Simulation summary

Compound  Symmetry  System  experimental value  Method  Remark  Result
monoclinic Cu4Mg2HfTiO8  C2, monoclinic  -  -  r²SCAN with independent particles and HSE06's gap, where absorption reaches 1 per μm  by direct transitions alone, 0.06 eV above the indirect gap  photon energy at α = 1 × 10⁴ cm⁻¹ 3.05 eV
hexagonal Laves phase VBe2  -  -  -  r2SCAN  -  E_f -0.25 eV atom⁻¹
trigonal La4Te3I2  P-3m1, trigonal  -  -  vdW-DF-cx  -  net spin moment 0.00 Bohr magnetons per atom
monoclinic MnV2F6  C2/m, monoclinic  -  -  r²SCAN+U  -  atomic volume 13.0 Å³/atom
2H-tungsten(IV) telluride  -  -  -  r²SCAN+rVV10  -  atomic volume 25.7 Å³/atom
t-zirconium oxide  -  temperature: 300, grain: 20  thermal conductivity = 2.5 W/(m K) (tetragonal, ceramic, 293 K, Y2O3-stabilised (Y-TZP))  Boltzmann equation in the hybrid HSE06  -  average κL at room temperature (HSE06, BTE) 4.71 W m⁻¹ K⁻¹; phonon thermal conductivity κph in the direction where it is lowest, from the Boltzmann equation with HSE06 at room temperature 3.81 W m⁻¹ K⁻¹; κL,max/κL,min at room temperature (HSE06, BTE) 1.36; average phonon linewidth as a percentage of frequency at room temperature from a BTE calculation at the HSE06 level 6.00 %; off-diagonal fraction κOD/κL at room temperature from phonon Boltzmann transport at the HSE06 level 11.00 %; isotropically averaged κph for 20 nm grains at room temperature at the HSE06 level 3.6 W m⁻¹ K⁻¹
tetragonal ScGaTeO6  P42nm, tetragonal  -  -  HSE06  -  calculated direct band gap 3.82 eV; calculated electronic band gap Eg with SOC included 3.82 eV
orthorhombic Bi2MoO6  Aea2, orthorhombic  -  -  HSE06  -  net spin moment 0.00 Bohr magnetons per atom